Simulation summary

| compound | symmetry | functional | density of electronic states g(E) within roughly 0.4 eV on either side of the Fermi level [states/eV per atom] | directionally averaged bare plasma frequency [eV] | direction-averaged resistivity scaling figure of merit (ρ_0λ) [10⁻¹⁶ Ω m²] | observed |
|---|---|---|---|---|---|---|
| rock-salt TiN | Fm-3m | r²SCAN | 0.407 | 7.869 | 5.988 | plasma energy 7 eV |